Calculated properties

Formula & System & Theory & Remark & NQCC C_Q for Ga-71 [MHz] \\
\hline
amorphous oxide with a metal composition of In:Ga:Zn = 1:3:2 & Ga atom (bonded to 4 O; 2.41 Å from the defect) at interstitial H (charge -1; as a hydroxyl; nearest metals Ga at 2.4 Å, Ga at 2.5 Å, Zn at 2.6 Å, Zn at 2.7 Å and In at 2.8 Å) & HSE06 on r2SCAN geometries & such values missed their lab check; a learned potential made the glass; metals trap two of the electrons, and in HSE06 such forms are almost never as stable as charge +1 & -5.9 \\